Computed values

Cu(100) (clean surface), intact adsorbed H2O2, coverage 0.99 per nm² by r2SCAN on r2SCAN+rVV10 geometries (remark: at best metastable, as a reacted form is lower) => work function after adsorption 4.09 eV
clean TiN(100) slab, adsorbed product of the step W(CO)6 → W(CO)5* + CO*, coverage 0.86 per nm² by r2SCAN on r2SCAN+rVV10 geometries (remark: the program warned about the relaxation's electronic state; the product may have lower forms) => work function after adsorption 4.57 eV
Ir(111) (clean surface), adsorbed product of the step Ru(EtCp)2 → Ru(EtCp)* + EtCp*, coverage 0.98 per nm² by r2SCAN on r2SCAN+rVV10 geometries (remark: the product may have lower forms) => work function after adsorption 3.80 eV
W(110) (clean surface), intact adsorbed CoCp(CO)2, coverage 0.88 per nm² by r2SCAN on r2SCAN+rVV10 geometries (remark: at best metastable, as a reacted form is lower) => work function after adsorption 4.08 eV
Pt(111) (clean surface), adsorbed product of the step Hf(NMe2)4 → Hf(NMe2)3* + NMe2*, coverage 0.94 per nm² by r2SCAN on r2SCAN+rVV10 geometries (remark: the program warned about the relaxation's electronic state; the product may have lower forms) => work function after adsorption 3.80 eV
bare Mo(110), intact adsorbed tBuOH, coverage 0.89 per nm² by r2SCAN on r2SCAN+rVV10 geometries => work function after adsorption 3.49 eV
Ti(0001) (clean surface), reacted EtSH (split into C2H5S (on Ti) and H (on Ti)), coverage 0.84 per nm² by r2SCAN on r2SCAN+rVV10 geometries (remark: other products may be lower) => work function after adsorption 3.93 eV
Pd(111) (clean surface), reacted GaEt3 (split into C2H5Ga (on Pd) and 2 × C2H5 (on Pd)), coverage 0.95 per nm² by r2SCAN on r2SCAN+rVV10 geometries (remark: other products may be lower) => work function after adsorption 4.25 eV
Co(0001) (clean surface), intact adsorbed RuCp2, coverage 1.19 per nm² by r2SCAN on r2SCAN+rVV10 geometries (remark: partly dissociated, with a bond stretched by over 18%; at best metastable, as a reacted form is lower) => work function after adsorption 3.38 eV
pristine NiSi(010) in the Pnma setting with b as the smallest lattice parameter, reacted TiI4 (split into I2Ti (on Ni and Si), I (on Si) and I (on Ni)), coverage 0.89 per nm² by r2SCAN on r2SCAN+rVV10 geometries (remark: the thin slab distorts; the surface is metastable, as it has a lower form; other products may be lower) => work function after adsorption 4.93 eV
CoSi2(111) (bare, Si-Co-Si termination), intact adsorbed PCl3, coverage 0.91 per nm² by r2SCAN on r2SCAN+rVV10 geometries (remark: at best metastable, as a reacted form is lower) => work function after adsorption 5.17 eV